DFT results

Within ωB97X-D3(BJ), gaseous InH2F⁻ (doublet, anion of: fluorodihydridoindium) is found to have a zero-point energy of 0.315 eV.

gaseous Fe(C6H6)⁻ (quartet, anion of: (benzene)iron) was studied in ωB97X-D3(BJ) (remark: a ground state's spin is unsure), where its zero-point energy equals 2.713 eV.